DFT results

Task: estimate the WC result for a (100) slab of Ti3Ga [Pmmn] (4.6 Å film).
Answer: work function 4.0 eV

Q: What does r2SCAN+SOC give for a (100) slab of SrPtGa3 [I4mm] (8.7 Å film)?
A: The work function is 3.8 eV.

Task: estimate the SOGGA result for the (101) surface of Hf5RhSb2 [I4/mcm] (12.2 Å film).
Answer: work function 3.8 eV

Q: What does mBEEF give for a (101) slab of Y4ZnAl [P4/mmm] (10.1 Å film)?
A: The work function is 3.0 eV.

Task: estimate the r2SCAN result for a (010)-oriented film of CoPt3Ni3 (about 7 Å thick (on the ordered crystal's own axes), with Au for the outermost Pt).
Answer: work function 5.0 eV

Task: estimate the HSE06 result for a (110) slab of MgZrRhIn [F-43m] (11.6 Å film).
Answer: work function 3.8 eV

Q: What does HSE12 give for a (101) slab of Sc2HfRu3 [P4/mmm] (6.0 Å film) (remark: doubtful)?
A: The work function is 3.6 eV.

Task: estimate the mBEEF result for a (110) slab of TiW3 [Fm-3m] (4.4 Å film).
Answer: work function 4.7 eV

Task: estimate the HSE06 result for a (110) slab of Co4Zn [I4/m] (11.8 Å film) (remark: doubtful: the run may have ended in a false, metastable or unconverged electronic or spin state).
Answer: work function 3.8 eV

Task: estimate the r2SCAN+SOC result for a (101) slab of CaIr2Zn4 [I4/mmm] (8.2 Å film).
Answer: work function 4.8 eV

Q: What does PBEsol give for a (100) slab of SrNi2Si [Pmmn] (7.9 Å film)?
A: The work function is 3.4 eV.

Q: What does PBEsol give for a (100) slab of Sc4Ru3Co [I4/mmm] (11.1 Å film)?
A: The work function is 4.1 eV.

Task: estimate the r2SCAN result for a (110) slab of ordered LaIn0.5Ga0.5 [P4/mmm] (5.4 Å film).
Answer: work function 2.8 eV

Task: estimate the HSE06 result for a (001) slab of Co2Ni [I4_1/amd] (15.5 Å film) (remark: doubtful: the run may have ended in a false, metastable or unconverged electronic or spin state).
Answer: work function 4.2 eV

Q: What does r2SCAN+SOC give for a (11-20) slab of PtB [P-3m1] (6.1 Å film)?
A: The work function is 5.0 eV.

Q: What does PBEsol give for a (100) slab of Au2Zn3 [Fdd2] (6.9 Å film)?
A: The work function is 4.7 eV.